{"formula": "delta-AuSn", "case": "r2SCAN structure", "xc": "HSE06 + Boltzmann transport with a constant mean free path", "remark": "the same calculation in r2SCAN missed its lab check", "295 K Hall concentration (unsigned, from the mean Hall coefficient) [×10²² cm⁻³]": 4.24, "μ_H(295 K) per nm of mean free path [cm²/(V s)]": 1.34}
{"formula": "LuCoC₂", "sg": "Amm2, orthorhombic", "case": "r2SCAN structure, axes a < b < c", "xc": "PBEsol + Boltzmann transport with a constant mean free path", "remark": "the same calculation in r2SCAN missed its lab check; so anisotropic that a polycrystal's value can lie far from the mean", "295 K Hall concentration (unsigned, from the mean Hall coefficient) [×10²² cm⁻³]": 5.82, "μ_H(295 K) per nm of mean free path [cm²/(V s)]": 0.562}
{"formula": "Cu₅Sn₂Te₇", "sg": "C2, monoclinic", "case": "r2SCAN structure, axes b < c < a", "xc": "HSE06 + Boltzmann transport with a constant mean free path", "remark": "the same calculation in r2SCAN missed its lab check; without dispersion, so weakly bound layers or chains may lie too far apart", "295 K Hall concentration (unsigned, from the mean Hall coefficient) [×10²² cm⁻³]": 0.356, "μ_H(295 K) per nm of mean free path [cm²/(V s)]": 3.93}
{"formula": "half-Heusler MgNiBi", "case": "r2SCAN structure", "xc": "HSE06 + Boltzmann transport with a constant mean free path", "remark": "the same calculation in r2SCAN missed its lab check", "295 K Hall concentration (unsigned, from the mean Hall coefficient) [×10²² cm⁻³]": 2.98, "μ_H(295 K) per nm of mean free path [cm²/(V s)]": 1.87}
{"formula": "Pd₂Sn", "sg": "Pnma, orthorhombic", "case": "r2SCAN structure, axes b < a < c", "xc": "r2SCAN + Boltzmann transport with a constant mean free path", "remark": "this method missed its lab check", "295 K Hall concentration (unsigned, from the mean Hall coefficient) [×10²² cm⁻³]": 5.74, "μ_H(295 K) per nm of mean free path [cm²/(V s)]": 0.770}
{"formula": "Mg₅Ga₂", "sg": "Ibam, orthorhombic", "case": "r2SCAN structure, axes c < a < b", "xc": "PBEsol + Boltzmann transport with a constant mean free path", "remark": "the same calculation in r2SCAN missed its lab check; the mean Hall coefficient's sign depends on the scattering that is assumed", "295 K Hall concentration (unsigned, from the mean Hall coefficient) [×10²² cm⁻³]": 42.3, "μ_H(295 K) per nm of mean free path [cm²/(V s)]": 0.102}
{"formula": "KHg", "sg": "P-1, triclinic", "case": "r2SCAN structure, axes a < b < c", "xc": "PBEsol + Boltzmann transport with a constant mean free path", "remark": "the same calculation in r2SCAN missed its lab check; so anisotropic that a polycrystal's value can lie far from the mean", "295 K Hall concentration (unsigned, from the mean Hall coefficient) [×10²² cm⁻³]": 2.11, "μ_H(295 K) per nm of mean free path [cm²/(V s)]": 0.739}
{"formula": "Sc₄BCl₆", "sg": "Pbam, orthorhombic", "case": "r2SCAN structure, axes c < a < b", "xc": "LAK + Boltzmann transport with a constant mean free path", "remark": "the same calculation in r2SCAN missed its lab check; so anisotropic that a polycrystal's value can lie far from the mean", "295 K Hall concentration (unsigned, from the mean Hall coefficient) [×10²² cm⁻³]": 0.114}